Compound  Space group  Method  Remark  Energy of mixing from GaAlSb2 and GaAlAs2 in the Cm structure [meV/atom]
GaAlSbAs  Cm  r²SCAN  doubtful: it includes the strain energy of another functional's geometry  15.96